Calculated properties

We ran r2SCAN meta-GGA on an O atom (bonded to 3 In and 1 Zn; 2.65 Å from the defect) at interstitial H (charge +1; as a hydroxyl; nearest metals Zn at 2.2 Å, In at 2.5 Å, In at 2.6 Å, Ga at 2.6 Å and In at 2.7 Å) in amorphous InGaZnO4 (remark: not checked against measurements; a learned potential made the glass; without the cell's charged background, about 0.2 eV higher per unit of positive charge; with the core hole its sign may differ) and found that its O 1s binding energy shift in the initial-state approximation, relative to the O mean in the pristine film is -0.13 eV and its O 1s binding energy shift in the initial-state approximation, relative to the same atom without the defect is 0.15 eV.